Simulation summary

C28H20F4N6 [P2_1/m] (at 3 GPa) was studied in rVV10 (remark: doubtful), where its shortest center-to-vertex distance in the F coordination polyhedron equals 1.362 angstrom and its largest F–ligand distance in the first coordination shell equals 1.362 angstrom.
Within rVV10, CH3F [P2_1/c] is found to have a shortest center-to-vertex distance in the F coordination polyhedron of 1.435 angstrom and a largest F–ligand distance in the first coordination shell of 1.435 angstrom.